- gas-phase reaction Hf(OMe)4(NMe3) → Hf(OMe)4 + NMe3: ωB97M-V//PBE0-D3(BJ) (remark: not checked against measurements) bond dissociation enthalpy at 298 K 78.2 kJ mol⁻¹, Gibbs free energy of reaction at 298 K and 1 bar 28 kJ mol⁻¹, Gibbs free energy of reaction at 500 K and 1 bar -6 kJ mol⁻¹, Gibbs free energy of reaction at 700 K and 1 bar -39 kJ mol⁻¹
- α-cristobalite SiO2(101) with 4.9 single silanols per nm², band of the Si-H stretch of SiH2 bonded to two O (2 modes per cell) at the reacting site after the step O-SiH2I* + H2O → O-SiH2(OH)* + HI (earlier: SiH2I2 binds at O-H and loses I as HI), 1.6 nm² cell: r2SCAN+rVV10 (remark: such values missed their lab check in r2SCAN+rVV10; the product may have lower forms) intensity-weighted average harmonic wavenumber 2255 cm⁻¹, ν_anh (Morse estimate) 2178 cm⁻¹, harmonic frequency with H replaced by D 1622 cm⁻¹
- amorphous form of InGaZnO4, Ga atom (bonded to 4 O at 1.82 to 1.84 Å), non-defective cell, melt-quench realization 7: r²SCAN (remark: such values missed their lab check; a learned potential made the glass) NQCC C_Q for Ga-71 -4.8 MHz, asymmetry parameter of the nuclear quadrupole interaction 0.54
- monoclinic ZrO2 in P21/c, O interstitial, charge -1, spin 1/2, about C1 symmetry, nucleus: Zr with 7 O at 2.06 to 2.29 Å, 3.19 Å from the atom with the most spin: DD-PBE0 on HSE06 geometries (remark: this charge is never the stable one; the isotropic part is numerically unsure by about 3 MHz; the isotropic part lacks core polarization) a_iso(⁹¹Zr) 6.02 MHz
- clean Ru(0001), reaction MoCp2H2 → C10H11Mo* + H* (by C-H scission; MoCp2H2 = bis(cyclopentadienyl)dihydridomolybdenum), surface cell area 1.01 nm²: r2SCAN+rVV10 (remark: crowded by its periodic images) C–H separation at the saddle point for the bond that breaks 1.64 angstrom, lower limit of the transition-state imaginary frequency 890 cm⁻¹, zero-point energy correction to the transition-state energy relative to the separated reactants -0.34 eV
- reaction Al(Me-amd)(CH3)* → Al(Me-amd)* + CH3* on Al-terminated RuAl(100), Me-amd: N,N'-dimethylacetamidinate: harmonic transition-state theory on r2SCAN+rVV10//rev-vdW-DF2 (remark: the same calculation in rev-vdW-DF2 missed its lab check on barriers) log10 k_fwd (s⁻¹) at 200 °C 2.1, log10 k_fwd (s⁻¹) at 300 °C 4.1, log10 k_fwd (s⁻¹) at 400 °C 5.6, common logarithm of the rate constant of the back reaction in s⁻¹ per site, at 300 °C and unit coverages 8.6
- titanium-doped ZrO2 in the polar Pca2_1 phase, Ti on 3.12% of cation sites, stress-free, single Zr31TiO64 special quasirandom structure, collective polarization reversal through the Pbcm intermediate with oxygen crossing the cation planes: r²SCAN (remark: not checked against measurements) energy barrier for polarization reversal 136.3 meV per formula unit, energy offset of the reversed-polarization state from the starting state, without dopant migration 0.1 meV per formula unit, spontaneous polarisation along c, taken as half the switched charge 69.3 μC/cm2
- rock-salt MgO with 1 Be for Mg in 16 formula units, (111) film clamped to the lattice of VN, space group Cm: r2SCAN+rVV10 (remark: not checked against measurements) CN_eff(Be) 3, maximum displacement d_max of Be from its ideal site 0.54 angstrom, maximum displacement d_max of O from its ideal site 0.13 angstrom
- the gas-phase reaction Ir(hfac)(C2H4)2 → Ir(hfac)(C2H4) + C2H4, hfac: hexafluoroacetylacetonato: ωB97M-V//PBE0-D3(BJ) (remark: not checked against measurements) bond dissociation enthalpy at 298 K 228.6 kJ mol⁻¹, Gibbs free energy of reaction at 298 K and 1 bar 174 kJ mol⁻¹, Gibbs free energy of reaction at 500 K and 1 bar 136 kJ mol⁻¹, Gibbs free energy of reaction at 700 K and 1 bar 99 kJ mol⁻¹
- gas-phase dissociative ionization e⁻ + MoCp(CO)2(NO) → MoCp(CO)(NO)⁺ + CO + 2 e⁻: PBE0-D3(BJ)//ωB97X-D3(BJ) (remark: not checked against measurements; the double hybrid and the other functionals disagree) thermodynamic energy threshold E_thr at 0 K 9.33 eV
- P42/nmc tetragonal Hf0.5Zr0.5O2 containing 12.5% lutetium and 12.5% tantalum on the metal sites, σ = 0, single SQS configuration, Hf12Zr12Lu4Ta4O64: r2SCAN+rVV10 (remark: not checked against measurements) theoretical bandgap energy (counting any defect levels) 4.13 eV
- pair of neutral Se and Mo atoms in vacuum, lowest electronic state found, relative to the separated-atom limit: scalar-relativistic ωB97M-V (remark: not checked against measurements) interaction energy ΔE_int at 0.3 Å 8980.5 eV, interaction energy ΔE_int at 0.35 Å 6002.5 eV, interaction energy ΔE_int at 0.4 Å 4173.5 eV, interaction energy ΔE_int at 0.45 Å 3029.3 eV, interaction energy ΔE_int at 0.5 Å 2198.8 eV, interaction energy ΔE_int at 0.6 Å 1164.8 eV
- diamond cubic Si in Fd-3m, Sb on Si's site next to interstitial N, net spin 0 μB at charge +2 and 1 μB at charge +1: HSE06 (1+/2+) CTL above the VBM 0.17 eV, (1+/2+) CTL below the CBM 0.97 eV
- β-SiC, Ir atom occupying a Si lattice site, charge state +1, free-carrier scattering neglected: HSE06 (partly with r2SCAN force constants) + T-matrix and Boltzmann transport (remark: the same calculation in r2SCAN missed its lab check on dopants that give free carriers; the defect's scattering is probably a little low; from a small supercell, whose images affect the defect strongly) κL at 300 K with 1 × 10¹⁷ defects/cm³ 535 W/(m K), lattice thermal conductivity κL (300 K, 1e18 defects/cm³) 502 W/(m K), phononic thermal conductivity at 300 K with 1 × 10¹⁹ defects per cubic centimetre 390 W/(m K), lattice heat conductivity for 1 × 10²⁰ defects per cubic centimetre at 300 K 178 W/(m K)
- cubic Y2O3 in Ia-3, Ge atom occupying an Y lattice site, charge-state-specific ground-state geometry: DD-r2SCAN (remark: not checked against measurements) lowest principal value of the defect elastic dipole, q = -1, Fermi energy at the valence-band maximum (expansion positive) 2.9 eV, intermediate principal value of the force dipole tensor (elastic dipole, positive for dilation of the crystal) in the -1 charge state, EF at the valence band top 6.1 eV, highest elastic dipole principal value for the defect with charge -1, Fermi level at the top of the valence band (expansion positive) 8.2 eV
- gas-phase DEA process e⁻ + Zn(SiH3) → Zn + SiH3⁻: ωB97M-V//ωB97X-D3(BJ) (remark: not checked against measurements) thermodynamic energy threshold E_thr at 0 K -0.82 eV
- NH* → H* + N* on NH-precovered Ir(111) (5.8 NH/nm²), supercell area of 1.03 nm²: optB88-vdW//rev-vdW-DF2 (remark: not checked against measurements) energy change of the surface reaction, each species adsorbed on its own 0.01 eV
- neutral Cl loss channel in DEA to gaseous NClBr2 leaving NBr2⁻ as a loosely bound complex: B2GP-PLYP-D3(BJ)//ωB97X-D3(BJ) (remark: not checked against measurements) thermodynamic energy threshold E_thr at 0 K -0.75 eV
- gas-phase ion-pair formation e⁻ + AlH3(thf) → AlH3⁻ + THF⁺ + e⁻, thf: tetrahydrofuran: B2GP-PLYP-D3(BJ)//ωB97X-D3(BJ) (remark: not checked against measurements) thermodynamic energy threshold E_thr at 0 K 10.12 eV
- SiH3SiHSiH3 adsorbed on Si-terminated t-MoSi2(112): rev-vdW-DF2 shortest Si(adsorbate)–Si(surface) bond length 2.35 angstrom, Si-H bond length of the adsorbed species 1.50 angstrom, Si–Si bond length in the adsorbate 2.35 angstrom
- Ge(110), with one H on each top Ge atom, etch step (*Ge)(*GeH)2GeH + H(g) → (*GeH)2GeH2 + *Ge• (H• breaking the Ge-Ge back bond), 1.36 nm² cell: r2SCAN+rVV10 outward supercell dipole with surface-bound products minus that of the starting surface -0.05 e Å
- GaAs, B atom occupying a Ga lattice site, electrically neutral: r2SCAN + T-matrix and Boltzmann transport (remark: this method missed its lab check) number density of defects degrading the 300 K lattice thermal conductivity by 10% 2.3e+19 cm⁻³, number density of defects degrading the 300 K lattice thermal conductivity by 50% 3.9e+20 cm⁻³
- a-In–Ga–Zn–O with cation ratio In:Ga:Zn = 1:2:1, O atom (bonded to 2 In and 1 Ga; 2.89 Å from the defect) at an O vacancy (charge 0; the missing O was bonded to 1 In, 1 Ga and 1 Zn; nearest metals Ga at 1.6 Å, Zn at 1.8 Å, In at 2.0 Å, Zn at 3.4 Å and Ga at 3.5 Å): r²SCAN (remark: such values missed their lab check; a learned potential made the glass) ¹⁷O QCC (C_Q) 5.06 MHz, asymmetry parameter of the nuclear quadrupole interaction 0.05
- SiO2 on Si0.75Ge0.25(001) pseudomorphic to Si, Ge atom (bonded to 3 Si at 2.43 to 2.65 Å and 1 Ge at 2.46 Å; 2.0 Å from the defect's centre; 5.8 Å into the Si0.75Ge0.25 from the interface) at a Si vacancy (charge -1; spin moment 1 μB; 4.8 Å into the Si0.75Ge0.25 from the interface) in a stack: r2SCAN ΔSCF on HSE06 geometries (remark: atoms' shifts narrowly missed their lab check; one small model of the interface; the alloy is an ordered stand-in; the mean of any spin-split line; not converged with the cell's size) Ge 2p core-level shift relative to the mean binding energy inside defect-free Si0.75Ge0.25 -0.40 eV